1. 2H-AlN, nearest-neighbor C_N–O_N pair, charge -1, spin 1/2, about Cs symmetry, nucleus: Al with 4 N at 1.89 to 1.93 Å, 2.94 Å from the atom with the most spin: DD-PBE0 on HSE06 geometries (remark: this charge is never the stable one; the isotropic part lacks core polarization) isotropic component of the aluminum-27 hyperfine interaction -9.58 MHz, axial part b of the aluminum-27 hyperfine interaction (A∥ = A_iso + 2b) 3.17 MHz
2. alpha-Al2O3 (R-3c, no. 167), nearest-neighbor Ga_Al–Zn_Al pair, charge 0, spin 1/2, about C1 symmetry, nucleus: Al with 6 O at 1.85 to 1.96 Å, 1.92 Å from the atom with the most spin: PBEsol on HSE06 geometries (remark: HSE06, which gave the structure, may spread the hole too far; the isotropic part lacks core polarization) isotropic component of the aluminum-27 hyperfine interaction -9.73 MHz, axial part b of the aluminum-27 hyperfine interaction (A∥ = A_iso + 2b) 0.48 MHz